Q: What does HSE06 give for Ga4NbO8 [C2/m]?
A: The calculated E<sub>gap</sub> is 1.47 eV.

Task: estimate the r²SCAN result for La2(SO4)3 [R-3c].
Answer: crystallographic density D<sub>x</sub> 2.82 g/cm³, ΔE vs. competing phases 42 meV per atom and cohesive energy E<sub>c</sub> 5.29 eV per atom
In the lab, La2(SO4)3 (C2/c) shows a density of 3.6 g/cm³ (288 K).